{"compound": "clean Rh(111)", "system": "surface Rh atom (bonded to 9 Rh, and to Si of the adsorbate; 0.1 Å above the adsorbate-free surface's top heavy atom; one of 3 alike) beside reacted SiCl2 (split into ClSi (on Rh) and Cl (on Rh)), surface coverage 1.01 nm⁻²", "method": "RPBE ΔSCF on r2SCAN+rVV10 geometries", "remark": "its lab check passed, but had no case like this; other products may be lower", "binding energy Eb of the rhodium 3d5/2 level with respect to the Fermi energy after calibration to one experimental line [eV]": 306.92, "rhodium 3d5/2 core-electron binding energy shift (ΔCEBE) from the same level in the substrate [eV]": -0.30}